Computed values

r²SCAN run on CsAs3O8 (space group C2/c) finished: vibrational free energy (50 K) = 77 meV/atom, vibrational free energy (100 K) = 75 meV/atom, vibrational free energy (200 K) = 65 meV/atom, vibrational free energy (298 K) = 49 meV/atom, vibrational free energy (600 K) = -35 meV/atom, vibrational free energy (1000 K) = -199 meV/atom
r²SCAN run on AlMnRh2 (space group Fm-3m, no. 225) finished: vibrational free energy (50 K) = 39 meV/atom, vibrational free energy (100 K) = 37 meV/atom, vibrational free energy (200 K) = 23 meV/atom, vibrational free energy (298 K) = -1 meV/atom, vibrational free energy (600 K) = -116 meV/atom, vibrational free energy (1000 K) = -328 meV/atom
r²SCAN run on Ta2CaO6 (space group P42/mnm, no. 136) finished: vibrational free energy (50 K) = 67 meV/atom, vibrational free energy (100 K) = 65 meV/atom, vibrational free energy (200 K) = 55 meV/atom, vibrational free energy (298 K) = 38 meV/atom, vibrational free energy (600 K) = -49 meV/atom, vibrational free energy (1000 K) = -221 meV/atom
r²SCAN run on Bi2RuNiZr2 (space group I-42d, no. 122) finished: vibrational free energy (50 K) = 28 meV/atom, vibrational free energy (100 K) = 24 meV/atom, vibrational free energy (200 K) = 3 meV/atom, vibrational free energy (298 K) = -28 meV/atom, vibrational free energy (600 K) = -168 meV/atom, vibrational free energy (1000 K) = -413 meV/atom
r2SCAN+rVV10 run on CuC6H8O4·2H2O (space group P-1, no. 2) finished: vibrational free energy (50 K) = 212 meV/atom, vibrational free energy (100 K) = 211 meV/atom, vibrational free energy (200 K) = 205 meV/atom, vibrational free energy (298 K) = 197 meV/atom, vibrational free energy (600 K) = 151 meV/atom, vibrational free energy (1000 K) = 54 meV/atom
r²SCAN run on KNaTeO3·3H2O (space group P31c, no. 159) finished: vibrational free energy (50 K) = 159 meV/atom, vibrational free energy (100 K) = 157 meV/atom, vibrational free energy (200 K) = 148 meV/atom, vibrational free energy (298 K) = 132 meV/atom, vibrational free energy (600 K) = 55 meV/atom, vibrational free energy (1000 K) = -91 meV/atom
r²SCAN run on Na2Mg2P3O9N (space group P213) finished: vibrational free energy (50 K) = 90 meV/atom, vibrational free energy (100 K) = 89 meV/atom, vibrational free energy (200 K) = 82 meV/atom, vibrational free energy (298 K) = 69 meV/atom, vibrational free energy (600 K) = -4 meV/atom, vibrational free energy (1000 K) = -152 meV/atom
r²SCAN run on Hf5BN4 (space group I4/m, no. 87) finished: vibrational free energy (50 K) = 61 meV/atom, vibrational free energy (100 K) = 59 meV/atom, vibrational free energy (200 K) = 48 meV/atom, vibrational free energy (298 K) = 29 meV/atom, vibrational free energy (600 K) = -66 meV/atom, vibrational free energy (1000 K) = -248 meV/atom